Simulation summary

Pca2_1 ZrO₂ (100) slab in vacuum (6 cation layers), c-polar, 1×2 surface cell (51 Å²), clean faces, 1 Y_Zr + 1 H_i, both at the outermost cation layer by PBEsol on r2SCAN+rVV10 geometries (remark: the same calculation in r2SCAN+rVV10 missed its lab check; the doped film is only metastable; the doped film is only metastable with the dopants in the middle) -> segregation energy relative to the middle of the film (negative = favorable) -1.417 eV per Y